According to MACE-MPA-0 (machine-learned potential), the (010) face of orthorhombic TiSiO4 [Cmmm] (9.6 Å slab) has a surface energy of 0.92 J/m².

At the PBE level, the (11-20) face of rhombohedral ordered MgS0.6Se0.4 [R3m] (6.2 Å slab) shows a surface energy of 0.51 J/m².

According to PBEsol, the (11-20) face of hexagonal TiNbInC [P-6m2] (6.3 Å slab) (remark: doubtful: it includes the strain energy of another functional's geometry) has a surface energy of 2.43 J/m².

According to PBEsol, the (11-20) face of trigonal B2AlAsSb2 [P3m1] (7.6 Å slab) has a surface energy of 0.97 J/m².

At the PBEsol+D3(BJ) level, the (11-20) surface of CuPt-ordered InGaP2 [R3m] (4.0 Å film) (remark: doubtful: it includes the strain energy of another functional's geometry) shows a surface energy of 0.84 J/m².

According to MACE-MPA-0 (machine-learned potential), the (100) face of ε-Cu3Sn [Pmmn] (8.5 Å slab) has a surface energy of 0.80 J/m².

According to PBE, the (10-10) surface of Ti2CN [P-3m1] (10.4 Å film) has a surface energy of 2.39 J/m².

According to PBEsol, the (001) surface of orthorhombic PtSi [Pnma] (5.9 Å film) has a surface energy of 1.70 J/m².

According to EAM (force field), the (0001) surface of Ag [R-3m] (7.3 Å film) has a surface energy of 0.90 J/m². Experimentally, Ag (phase not stated) has a mean surface energy of 1.12 J/m² (at melting point).

At the PET-MAD-S 1.6 (machine-learned potential) level, the (11-20) face of trigonal ordered Cd0.5Zn0.5S [P3m1] (4.0 Å slab) shows a surface energy of 0.36 J/m².

According to r²SCAN, the (0001) face of rhombohedral Sc2O3 [R-3c] (9.6 Å slab) has a surface energy of 1.50 J/m².

According to PBE, the (11-20) face of trigonal C7Si [P3m1] (4.0 Å slab) (remark: doubtful: it includes the strain energy of another functional's geometry) has a surface energy of 2.41 J/m².

According to r²SCAN, the (010) surface of HfTiNbN3 [Imm2] (4.4 Å film) has a surface energy of 1.50 J/m².

At the PBEsol level, the (11-20) face of trigonal WSiC2 [P3m1] (6.2 Å slab) (remark: doubtful: it includes the strain energy of another functional's geometry) shows a surface energy of 2.21 J/m².

At the MACE-MPA-0 (machine-learned potential) level, the (11-20) face of trigonal Si2CGe [P3m1] (3.4 Å slab) shows a surface energy of 0.63 J/m².

According to revPBE+D3(BJ), the (100) face of orthorhombic ordered Ga0.2Al0.8P [Imm2] (3.9 Å slab) (remark: doubtful: it includes the strain energy of another functional's geometry) has a surface energy of 1.07 J/m².